{"formula": "Cs3F2Br", "sg": "P-3m1", "xc": "r²SCAN+SOC", "E_form [eV/atom]": -2.58}
{"formula": "GeSi9", "sg": "Imm2, orthorhombic", "xc": "HSE06", "remark": "doubtful: it includes the strain energy of another functional's geometry", "E_form [eV/atom]": 0.00}
{"formula": "Ti3Ru2In3", "sg": "P-62m", "xc": "r2SCAN", "E_form [eV/atom]": -0.41}
{"formula": "Cs2SeF2Cl4", "sg": "I4/mmm", "xc": "rMS-RPBEl", "E_form [eV/atom]": -1.44}
{"formula": "AlPO4", "sg": "P2/c, monoclinic", "xc": "r2SCAN", "E_form [eV/atom]": -2.56, "lab value": "AlPO4 (hexagonal, P3121): formation enthalpy -1734 kJ/mol (298.15 K)"}
{"formula": "Pb3Zn2S2Se3", "sg": "R3m, rhombohedral", "xc": "HSE06", "E_form [eV/atom]": -0.55}
{"formula": "ScPO4", "sg": "P2/c", "xc": "LDA", "remark": "doubtful: it includes the strain energy of another functional's geometry", "E_form [eV/atom]": -3.02}
{"formula": "FeWB4", "sg": "Immm, orthorhombic", "xc": "PET-OMat-S (machine-learned potential)", "E_form [eV/atom]": -0.10}